r2SCAN+rVV10 gives Ru_2/F-TiN(111) (full F layer on the next N sites) (putative ground state, reactive adsorption included) (remark: it reacts with the surface, and a lower structure may well be missing; an idealized termination) a d$_{min}$(Ru-Ru) in the cluster of 2.57 Å, a shortest adsorbate–F(surface) distance of 1.89 Å, a Bader charge transfer from the cluster to the support (positive when the cluster loses electrons) of -0.73 e, a μ$_{spin}$(cluster), Hirshfeld of 0.0 Bohr magnetons and an energy to detach the cluster from the support with its shape held frozen (positive if bound) of 5.08 eV.

r2SCAN+rVV10 predicts that a 2-atom Ru cluster on bare WC(0001), ending in W (lowest flat-lying form) has a d$_{min}$(Ru-Ru) in the cluster of 2.90 Å, a shortest adsorbate–W(surface) distance of 2.39 Å, a Bader charge transfer from the cluster to the support (positive when the cluster loses electrons) of -1.16 e, a μ$_{spin}$(cluster), Hirshfeld of 0.0 Bohr magnetons and an energy to detach the cluster from the support with its shape held frozen (positive if bound) of 10.68 eV.

r2SCAN+rVV10 gives a 6-atom Ru cluster on monolayer MoS2 (lowest flat-lying form) (remark: the flat form isn't level) a d$_{min}$(Ru-Ru) in the cluster of 2.45 Å, a shortest adsorbate–S(surface) distance of 2.16 Å, a Bader charge transfer from the cluster to the support (positive when the cluster loses electrons) of 1.18 e, a μ$_{spin}$(cluster), Hirshfeld of 0.2 Bohr magnetons and an energy to detach the cluster from the support with its shape held frozen (positive if bound) of 7.82 eV.

PBEsol gives a 5-atom Ru cluster on bare cubic TaN(100), distorted (lowest heaped or upright form) (remark: a soft, vacancy-free slab, unlike the real crystal) a d$_{min}$(Ru-Ru) in the cluster of 2.46 Å, a shortest adsorbate–N(surface) distance of 2.00 Å, a Bader charge transfer from the cluster to the support (positive when the cluster loses electrons) of -0.99 e, a μ$_{spin}$(cluster), Hirshfeld of 0.0 Bohr magnetons and an energy to detach the cluster from the support with its shape held frozen (positive if bound) of 13.33 eV.

r2SCAN+rVV10 gives a cluster of 4 Ru atoms on the bare (010) surface of α-MoO$_{3}$ (most stable of the structures adsorbed flat) a d$_{min}$(Ru-Ru) in the cluster of 2.40 Å, a shortest adsorbate–O(surface) distance of 1.97 Å, a Bader charge transfer from the cluster to the support (positive when the cluster loses electrons) of 2.60 e, a μ$_{spin}$(cluster), Hirshfeld of 0.0 Bohr magnetons and an energy to detach the cluster from the support with its shape held frozen (positive if bound) of 8.69 eV.

PBEsol gives a 3-atom Ru cluster on bare RuO2(110) (lowest heaped or upright form) (remark: the slab's magnetism may be an artefact; the heaped form may be barely stable, or a saddle) a d$_{min}$(Ru-Ru) in the cluster of 2.21 Å, a shortest adsorbate–O(surface) distance of 1.91 Å, a Bader charge transfer from the cluster to the support (positive when the cluster loses electrons) of 1.32 e, a μ$_{spin}$(cluster), Hirshfeld of 0.5 Bohr magnetons and an energy to detach the cluster from the support with its shape held frozen (positive if bound) of 8.10 eV.